DFT results

[PBEsol] TiNbO4 (I41/a): D(E) averaged from about 0.4 eV below to about 0.4 eV above E_F = 0.655 states/eV per atom
[PBE] BaZrNi10 (P6/mmm): D(E) averaged from about 0.4 eV below to about 0.4 eV above E_F = 1.175 states/eV per atom, spin polarization P close to the Fermi level = -34.95 %, largest on-site spin moment = 0.406 Bohr magnetons
[PBE] HfNbN2 (Imma), under an applied pressure of 2.5 GPa: D(E) averaged from about 0.4 eV below to about 0.4 eV above E_F = 0.360 states/eV per atom
[LDA] spinel CuTi2S4, (001) plane strained biaxially by -2% (remark: doubtful): D(E) averaged from about 0.4 eV below to about 0.4 eV above E_F = 0.439 states/eV per atom
[PBE] ordered HfS1.25Se0.25Te0.5 (P3m1): D(E) averaged from about 0.4 eV below to about 0.4 eV above E_F = 0.380 states/eV per atom
[LDA] ordered MoSe0.75Te1.25 (Pm) (remark: doubtful: the average over energy may be far from the value at the Fermi level itself, and can even change the other way): D(E) averaged from about 0.4 eV below to about 0.4 eV above E_F = 0.375 states/eV per atom
[LAK] RbC8 (Fddd), at 4 GPa (remark: doubtful): D(E) averaged from about 0.4 eV below to about 0.4 eV above E_F = 0.164 states/eV per atom
[optB88-vdW] AuCuSn2 (P3m1), (0001) plane strained biaxially by -2.4%: D(E) averaged from about 0.4 eV below to about 0.4 eV above E_F = 0.345 states/eV per atom, half-trace of the in-plane stress tensor (compression negative) = -3.227 GPa
[PBEsol] ordered CrW0.5Mo0.5N2 (P3m1) (remark: doubtful): D(E) averaged from about 0.4 eV below to about 0.4 eV above E_F = 0.588 states/eV per atom
[WC] KYCu10 (P6/mmm): D(E) averaged from about 0.4 eV below to about 0.4 eV above E_F = 0.409 states/eV per atom
[revPBE] Sn8C7Ge (P3m1) (remark: doubtful): D(E) averaged from about 0.4 eV below to about 0.4 eV above E_F = 0.147 states/eV per atom
[optB88-vdW] WNb2ReS8 (Pmm2), (001) plane strained biaxially by -2%: D(E) averaged from about 0.4 eV below to about 0.4 eV above E_F = 0.271 states/eV per atom
[PBE+D3(BJ)] TaWMo2S8 (Pmm2), uniaxial strain ε = -1.6% along [001]: D(E) averaged from about 0.4 eV below to about 0.4 eV above E_F = 0.233 states/eV per atom, strain energy = 3.211 meV atom⁻¹, uniaxial stress (+ tensile, − compressive) = -3.568 GPa
[r²SCAN] Ag2CuAl (P2/m): D(E) averaged from about 0.4 eV below to about 0.4 eV above E_F = 0.241 states/eV per atom
[PBEsol] HfZr2Ti3N6 (Cm), (001) plane strained biaxially by -1.5%: D(E) averaged from about 0.4 eV below to about 0.4 eV above E_F = 0.348 states/eV per atom, strain energy = 9.600 meV atom⁻¹, half-trace of the in-plane stress tensor (compression negative) = -9.870 GPa
[PBE] Hf2VNbO8 (Pmm2): D(E) averaged from about 0.4 eV below to about 0.4 eV above E_F = 0.228 states/eV per atom, spin polarization P close to the Fermi level = 69.38 %, largest on-site spin moment = 1.685 Bohr magnetons
[PBE] NbMoGe2Si2 (Pm), (001) plane strained biaxially by -1.5%: D(E) averaged from about 0.4 eV below to about 0.4 eV above E_F = 0.323 states/eV per atom, strain energy = 7.648 meV atom⁻¹, half-trace of the in-plane stress tensor (compression negative) = -5.324 GPa
[r²SCAN] ordered Hf0.5Zr0.5C (Cm): D(E) averaged from about 0.4 eV below to about 0.4 eV above E_F = 0.128 states/eV per atom
[r²SCAN] Li8TaO6 (R-3) (remark: doubtful): D(E) averaged from about 0.4 eV below to about 0.4 eV above E_F = 0.282 states/eV per atom
[PBE] MnFeTi4O8 (F-43m): D(E) averaged from about 0.4 eV below to about 0.4 eV above E_F = 0.600 states/eV per atom, spin polarization P close to the Fermi level = -52.00 %, largest on-site spin moment = 4.160 Bohr magnetons
[PBEsol] ScHfCo2 (Fm-3m): D(E) averaged from about 0.4 eV below to about 0.4 eV above E_F = 0.673 states/eV per atom, spin polarization P close to the Fermi level = 9.51 %, largest on-site spin moment = 0.541 Bohr magnetons
[PBE] Ge3As4 (P63/m): D(E) averaged from about 0.4 eV below to about 0.4 eV above E_F = 0.288 states/eV per atom
[WC] CoPt2Ni3Si6 (P4mm): D(E) averaged from about 0.4 eV below to about 0.4 eV above E_F = 0.294 states/eV per atom
[rev-vdW-DF2] W3PtS5Se3 (P3m1): D(E) averaged from about 0.4 eV below to about 0.4 eV above E_F = 0.240 states/eV per atom
[MS2] NbSi2C3 (P3m1), -2.4% biaxial strain in the (11-20) plane: D(E) averaged from about 0.4 eV below to about 0.4 eV above E_F = 0.269 states/eV per atom
[PBE+D3(BJ)] Ga3B3N5As (P3m1), (0001) biaxial strain, ε_∥ = -2.4%, ε_⊥ = 0 (remark: doubtful): D(E) averaged from about 0.4 eV below to about 0.4 eV above E_F = 0.116 states/eV per atom
[r2SCAN+rVV10] ordered Si0.5Ge0.25Sn0.25 (Cm): D(E) averaged from about 0.4 eV below to about 0.4 eV above E_F = 0.099 states/eV per atom
[PBEsol] Zr3Al3C5 (P63/mmc), under an applied pressure of 1.5 GPa: D(E) averaged from about 0.4 eV below to about 0.4 eV above E_F = 0.094 states/eV per atom
[r²SCAN] PdAu4Cu3Sn4 (C2/m), under an applied pressure of 6 GPa: D(E) averaged from about 0.4 eV below to about 0.4 eV above E_F = 0.295 states/eV per atom
[LDA] ordered SnS0.5Se1.5 (P-3m1), in the W2SSe3 lattice (remark: doubtful): D(E) averaged from about 0.4 eV below to about 0.4 eV above E_F = 0.616 states/eV per atom
[PBE] W6CdSiSe6 (P-6): D(E) averaged from about 0.4 eV below to about 0.4 eV above E_F = 0.341 states/eV per atom
[r2SCAN+rVV10] TaNb2C3 (C2/m), on the lattice of TaNb2N3: D(E) averaged from about 0.4 eV below to about 0.4 eV above E_F = 0.462 states/eV per atom